aqueous cleavage of the Si-C bond of SiF3-C≡CH (a cluster model of a low-k film, as made or after a plasma) by acid hydrolysis with H3O⁺, 3 extra explicit H2O, [etchant] = 1 M, associative alternative to the lowest pathway found by LC-ωPBE-D3(BJ)/SMD//B3LYP-D4 (remark: this method missed its lab check; probably too high, as the hydronium must stay beside the bond) => Gibbs energy barrier at 25 °C (largest rise from the reactants or any minimum reached first) 130.5 kJ/mol
aqueous OH⁻ cleaving the Si-Si bond of SiH₂(NH₂)-SiH₃ (silicon-rich nitride, cluster model), with 3 extra explicit water molecules and 1 M etchant, via an associative route by PBE0-D3(BJ)/SMD//B3LYP-D4 (remark: this method missed its lab check) => Gibbs energy of the reactant complex relative to the separated reactants (25 °C) 26.0 kJ/mol, Gibbs energy of the first transition state relative to the separated reactants (Si-O forms and H transfer, 25 °C) 38.1 kJ/mol, Gibbs energy of the first intermediate relative to the separated reactants (adduct, 25 °C) 18.5 kJ/mol, Gibbs energy of the second transition state relative to the separated reactants (Si-Si breaks, 25 °C) 32.8 kJ/mol, Gibbs energy of the second intermediate relative to the separated reactants (with the bond broken and a new group on the center, 25 °C) 3.0 kJ/mol, Gibbs energy of the third transition state relative to the separated reactants (H transfer, 25 °C) 5.5 kJ/mol
hydroxylated hexagonal La₂O₃(0001) surface with 10.0 OH/nm², reaction O-Zr(C5H5)(NMe2)2* + H2O → O-Zr(C5H5)(NMe2)(OH)* + HNMe2 (co-reactant's ligand exchange; following O-H* + ZrCp(NMe2)3 → O-Zr(C5H5)(NMe2)2* + HNMe2; the grafted Zr is bonded to one O and one OH of the surface), surface supercell of 1.20 nm² by transition-state theory on RPBE//r²SCAN+rVV10 (remark: r2SCAN+rVV10 missed its lab check on barriers; the barrier may be largely the molecule's release from another site) => log10 of the rate of crossing the barrier in s⁻¹ (from the gas at 1 Torr, per free site, 400 °C) 1.5, log10 of the rate constant of crossing the barrier in s⁻¹ (from the adsorbed state, 100 °C) 9.3, log10 of the rate constant of crossing the barrier in s⁻¹ (from the adsorbed state, 200 °C) 10.1
PtAl (space group No. 198), unsupported (100) film with a thickness of 1.22 nm, made, 10 atomic layers, Al/Pt termination on both surfaces, each cut 0.92 Å above the next Al/Pt layer, ordered O adlayer on the top surface at 4.2 atoms/nm², T = 300 K, transport along the higher-conductance in-plane <100> direction by PBEsol on rescaled r²SCAN geometries (remark: not checked against measurements) => ballistic conductance per width 3.88 G₀/nm, ballistic conductance per cross-sectional area 0.247 ×10¹⁵ S/m², ratio to the bulk's ballistic conductance per area 1.18, ratio to the bulk's conductivity (at the same constant relaxation time) 0.819, ratio to the clean film's ballistic conductance (along the same crystal direction) 0.759
amorphous InGaZnO₄ surface model (OH coverage = 6.9 nm⁻²), band of the O-H stretch of hydrogen-bonded OH bonded to Ga and In (one mode per cell) at the reacting site after the step O-AlCl2* + H2O → O-AlCl(OH)* + HCl (earlier: AlCl3 monomer binds at O-H and loses Cl as HCl), simulation cell of 1.2 nm² by PBEsol (remark: such values missed their lab check in r2SCAN+rVV10; one small patch, and a learned potential made the glass; the product may have lower forms) => harmonic wavenumber 3027 cm-1
N_O near the a-Al₂O₃/a-InGa₃Zn₂O₈ interface, z = 1.8 Å into a-Al₂O₃ (z = 0 at interface 1), bonding neighbors: 2 Al, 1 Ga by HISS (remark: one site in one model; includes a wider rearrangement of the stack; the same calculation in HSE06 missed its lab check) => transition level above valence band of amorphous InGa3Zn2O8 (+2/+1) 2.51 eV
reaction acac* → CH3C(O)CHC(CH2)O* + H* on Al/Cu-terminated η2-CuAl(001) (axes b < c < a), acac: acetylacetonate by r²SCAN+rVV10//rev-vdW-DF2 (remark: not checked against measurements) => reaction energy (each species adsorbed separately) -0.36 eV
gas-phase dissociative electron attachment e⁻ + SbH(NEtMe)2 → Sb(NEtMe)2 + H⁻ by ωB97M-V//ωB97X-D3(BJ) (remark: not checked against measurements) => thermochemical threshold energy at 0 K 1.95 eV
Ni₂Si (space group No. 62), free-standing [100] NW (diameter 0.64 nm), longitudinal transport at 300 K, one 15-atom Ni₁₀Si₅ unit per period by PBEsol on rescaled r²SCAN geometries (remark: not checked against measurements; partly reconstructed from the ideal cut; functionals differ widely on its moments) => ballistic conductance 2.19 G₀, ballistic conductance per cross-sectional area 0.525 ×10¹⁵ S/m², ratio to the bulk's ballistic conductance per area 0.765, ratio to the bulk's conductivity (at the same constant relaxation time) 0.373
gaseous MoCp(NO), name: (cyclopentadienyl)(nitrosyl)molybdenum by G0W0@ωB97X-D3(BJ)//ωB97X-D3(BJ) (remark: not checked against measurements; a ground state's spin is unsure; spin-contaminated) => binding energy of occupied level 13 (counted from the highest, with levels of like energy grouped) 15.2 eV, binding energy of occupied level 14 (counted from the highest, with levels of like energy grouped) 17.9 eV, binding energy of occupied level 15 (counted from the highest, with levels of like energy grouped) 18.4 eV, binding energy of occupied level 16 (counted from the highest, with levels of like energy grouped) 19.9 eV, binding energy of occupied level 17 (counted from the highest, with levels of like energy grouped) 20.4 eV, binding energy of occupied level 18 (counted from the highest, with levels of like energy grouped) 22.9 eV
hydroxylated wurtzite ZnO(101̄0) with 3.0 terminal OH, 3.0 bridging OH and 3.0 H₂O per nm², C atom (in C2H5Zn; bonded to 3 H and C) of the adsorbed product of the step O-H* + ZnEt2 → O-ZnEt* + C2H6, 0.75 nm⁻² coverage by HSE06 ΔSCF on r²SCAN+rVV10 geometries (remark: not checked against measurements; the product may have lower forms) => core-level C 1s binding-energy shift (relative to C bonded to 3 H and C in gaseous ZnEt2) -0.90 eV
bare α-Al2O3(0001), band of the antisymmetric Al-O stretch of O bonded to three Al and Hf (mixed with the symmetric Hf-O stretch of O bonded to three Al and Hf; Al-O stretch of O bonded to three Al and Hf; the higher in wavenumber of 2 such; one mode per cell) at the reacting site before the step HfCl3* → HfCl2* + Cl* (earlier: HfCl4 dissociates at its bond to Cl), 1.4 nm² cell by r²SCAN+rVV10 (remark: such values missed their lab check in r2SCAN+rVV10; other bonds also changed, which the equation doesn't show) => harmonic wavenumber 800 cm-1
In-Ga-Zn oxide (amorphous, 3:2:1 metal atomic ratio), O atom (bonded to 1 In, 2 Ga and 1 Zn; 2.51 Å from the defect) at an O vacancy holding one H (charge +1; as H on metal; the missing O was bonded to 2 In, 1 Ga and 1 Zn; nearest metals Ga at 1.8 Å, Zn at 2.1 Å, In at 2.2 Å, In at 2.5 Å and In at 3.4 Å) by r2SCAN (remark: such values missed their lab check; a learned potential made the glass; the sign means little, as η is near 1) => quadrupole coupling C_Q of ¹⁷O 1.77 MHz, field-gradient asymmetry η 0.97
wurtzite GaN, point defect Os(Ga), charge +3, spin 1, about C3v symmetry, nucleus: Os with 4 N at 1.86 to 1.88 Å, part of the defect and with the most spin by PBEsol on HSE06 geometries (remark: transition-metal guests' couplings missed their lab check; much of the isotropic part may be the PAW potential's error; the PAW potential made test molecules' isotropic parts too large; the orbital term is left out, and may be large; the isotropic part lacks core polarization) => isotropic ¹⁸⁹Os hyperfine coupling a -146 MHz
decomposition of adsorbed Ir(acac)3 to adsorbed Ir(acac)2 and adsorbed acetylacetonate on the iridium (111) surface precovered with 7.4 silicon atoms per square nanometer, 1.61 nm² cell, acac: acetylacetonate by harmonic transition-state theory on r²SCAN+rVV10//rev-vdW-DF2 (remark: the same calculation in rev-vdW-DF2 missed its lab check on clean surfaces' barriers; DFT didn't follow the whole path; may be too fast, as any rise to the separated fragments isn't counted) => log10 of the forward rate constant in s⁻¹ (200 °C) -1.8, log10 of the forward rate constant in s⁻¹ (300 °C) 0.9, log10 of the forward rate constant in s⁻¹ (400 °C) 2.9, log10 of the reaction probability per collision from the gas (300 °C) 0.0
F⁻-mediated scission of Si-N in SiF₂-NH of ring SiF₂NH(SiH₂NH) (cluster model for silicon nitride) in water, with 3 extra explicit water molecules and 1 M etchant, via an associative route by r²SCAN-D4/SMD//B3LYP-D4 (remark: this method missed its lab check) => Gibbs energy of the product complex relative to the separated reactants (25 °C) -124.1 kJ/mol
zinc-blende GaAs, nearest-neighbor Te(As)–Be(Ga) pair, charge 0, atom: Be with 3 As at 2.26 Å and 1 Te at 2.51 Å, part of the defect by PBEsol ΔSCF on r²SCAN geometries (remark: such values missed their lab check, which had only other elements; one k-point can split like atoms by about 0.3 eV; less sure, as charge may have moved towards the hole) => core-level Be 1s binding-energy shift (relative to Be on Ga's site at charge -1) 0.42 eV
amorphous In-Ga oxide (In:Ga = 1:5), O atom (bonded to 1 In and 2 Ga at 1.83 to 2.25 Å), defect-free, quenched sample 6 by HSE06 on r²SCAN geometries (remark: such values missed their lab check; a learned potential made the glass) => quadrupole coupling C_Q of ¹⁷O -5.17 MHz
Al₀.₆₇Sc₀.₃₃N, layered hexagonal, buckling suppressed by constraint, Y dopant on 16.7% of cation sites, film constrained in plane to the (0001) net of the wurtzite phase, equibiaxial strain +2%, alloy modeled by one Al₂₄Sc₁₆Y₈N₄₈ SQS by r²SCAN+rVV10 => mean Bader charge of Al 2.49 e, mean Bader charge of Sc 1.87 e, mean Bader charge of Y 1.95 e, mean Bader charge of N -2.20 e
zinc-blende ZnS (space group F-43m), P on Zn's site by r²SCAN with HSE06 band edges => zero phonon line (hole capture at charge 0) 1.81 eV, relaxation energy (hole capture at charge 0) 0.90 eV, mean phonon energy (hole capture at charge 0) 17 meV, lower bound on the Huang Rhys factor (hole capture at charge 0) 53.6, classical barrier to nonradiative capture (hole capture at charge 0) 0.23 eV, emission width at 300 K (hole capture at charge 0) 0.52 eV
zirconium ad-atom on a single freestanding sheet of 2H-phase MoTe₂ by HSE06 (remark: the same atoms are lower as another defect; such sites, shapes and spins missed their lab check) => height of the Zr atom above the sheet's outer atomic plane (charge +1) 1.76 Å, Bader charge of the Zr atom (charge +1) 1.09 e, distance from the Zr atom to its nearest neighbour, Te (charge 0) 2.78 Å, height of the Zr atom above the sheet's outer atomic plane (charge 0) 1.70 Å, Bader charge of the Zr atom (charge 0) 1.14 e, distance from the Zr atom to its nearest neighbour, Te (charge -1) 2.79 Å
gas-phase conversion of WO(OH)₃F to WO(OH)₄ via protonolysis by H₂O with release of HF by CCSD(T)//ωB97X-D3(BJ) (remark: the same calculation in ωB97M-V missed its lab check on activation energies; the saddle lies below the separated products; its basis overbinds saddles with such heavy atoms, so the barrier is probably too low) => activation enthalpy at 298 K (from separated reactants, singlet path) 8.9 kJ/mol
alpha-quartz SiO₂ (space group No. 154), nearest-neighbor V(Si)–P(Si) pair, net spin moment: 1 μB for charge 0, 0 μB for charge -1, metastable defect configuration for charge -1 by HISS (remark: such values missed their lab check) => relaxation energy (charge 0, from the geometry of charge -1) 2.20 eV, relaxation energy (charge -1, from the geometry of charge 0) 2.36 eV
formation of HCO* and OH* from HCOOH* on ruthenium (0001) precovered with CH₂CHCHCH₂ at an areal density of 2.0 × 10¹⁴ cm⁻², A = 1.02 nm² by rev-vdW-DF2 (remark: not checked against measurements; an adsorbed state may be short-lived) => reaction energy (each species adsorbed separately) -0.48 eV
SiHI₂* dissociation into SiI₂* and H* on Si-terminated Mo₃Si(110) with 5.9 preadsorbed O atoms per nm², A = 1.35 nm² by r²SCAN+rVV10//rev-vdW-DF2 (remark: the same calculation in rev-vdW-DF2 missed its lab check on clean surfaces' barriers; the layer rearranges into a higher form than its reference, and a lower one may exist; an adsorbed state may be short-lived) => reverse activation barrier from the separately adsorbed products 0.35 eV
technetium–rhenium neutral-atom pair in isolation, lowest state found, repulsive part of V(R), classical collision of moving Re with stationary Tc, lab-frame projectile energy by scalar-relativistic r²SCAN (remark: not checked against measurements) => nuclear stopping cross section (at 290 eV) 614 eV Å², nuclear stopping cross section (at 871 eV) 1270 eV Å², nuclear stopping cross section (at 2902 eV) 2540 eV Å², nuclear stopping cross section (at 8706 eV) 4300 eV Å²
HfSiO4 (space group I41/amd), F on O's site next to interstitial H, charge +1, spin 1/2, about C1 symmetry, nucleus: O with 1 Si at 1.60 Å and 2 Hf at 2.20 to 2.24 Å, 2.61 Å from the atom with the most spin by DD-PBE0 on HSE06 geometries (remark: this charge is never the stable one) => isotropic ¹⁷O hyperfine coupling a -8.04 MHz, axial ¹⁷O hyperfine coupling b (A∥ = a + 2b) -3.81 MHz, quadrupole coupling eQVzz/h of ¹⁷O 3.42 MHz, net spin on the atom (in its Voronoi cell) 0.020 electrons
HfO₂(1̄11) (monoclinic, hydroxylated, terminal OH 2.3/nm², bridging OH 2.3/nm²), band of the bend of OH bonded to two Hf (mixed with the motion of the slab's own bonds; the 5th highest in wavenumber of 5 such; one mode per cell) at the reacting site before the step O-H* + RuCp2 → O-Ru(C5H5)* + CpH, simulation cell of 1.3 nm² by r²SCAN+rVV10 => share of the named motion in the band 62 %
isolated Al adatom on clean, distorted cubic TaN(100) by transition-state theory on r²SCAN+rVV10 with rev-vdW-DF2's prefactor (remark: this method missed its lab check on barriers; the slab's magnetism may be an artefact; a soft, vacancy-free slab, unlike the real crystal) => rate per path of hopping in the easiest direction (25 °C) 0.058 s⁻¹, rate per path of hopping in the easiest direction (100 °C) 34 s⁻¹, rate per path of hopping in the easiest direction (250 °C) 50000 s⁻¹, rate per path of hopping in the easiest direction (400 °C) 2.8e+06 s⁻¹
Al(CH3)2Cp adsorbed on Al/Ru-terminated RuAl(110) by r²SCAN+rVV10//rev-vdW-DF2 (remark: the same calculation in rev-vdW-DF2 missed its lab check; an adsorbate's ring lies on the surface, and has nearly left its metal; some starts fell apart, so it may be short-lived; the slab's lower magnetic state isn't used) => formation energy (against Al(CH3)2Cp(g)) -3.42 eV, formation energy (against Al(s), CH4(g) and H2(g)) 4.46 eV
anatase TiO₂ supercell of 16 formula units with 1 Zn and 2 Sb substituting for Ti, stress-free C2 structure, lowest-energy arrangement identified, parent anatase axes, a ≤ b by r²SCAN+rVV10 (remark: this method missed its lab check) => soft-mode frequency along a 255 cm-1, soft-mode frequency along b 255 cm-1, soft-mode frequency along c 317 cm-1, soft-mode share of the ionic permittivity along a 0.21, soft-mode share of the ionic permittivity along b 0.21, soft-mode share of the ionic permittivity along c 0.13
the gas-phase addition MoO2Cl2 + HCOOH → MoO(HCOO)(OH)Cl2 by transition-state theory with Eckart tunneling on CCSD(T)//ωB97X-D3(BJ) (remark: not checked against measurements; may be far slower at low pressure; its basis overbinds saddles with such heavy atoms, so the barrier is probably too low) => log10 of the rate constant in cm³ molecule⁻¹ s⁻¹ (100 °C, high-pressure limit) -19.1, log10 of the rate constant in cm³ molecule⁻¹ s⁻¹ (200 °C, high-pressure limit) -18.2, log10 of the rate constant in cm³ molecule⁻¹ s⁻¹ (300 °C, high-pressure limit) -17.7, log10 of the rate constant in cm³ molecule⁻¹ s⁻¹ (400 °C, high-pressure limit) -17.2